Computed values

According to DFT (PBE), Sc4Se3N in Pm-3m (remark: doubtful: the cell and its end members may not have kept one structure) has a ScSe–ScN mixing energy (Fm3̄m endmembers as reference) of 330.6 meV atom⁻¹.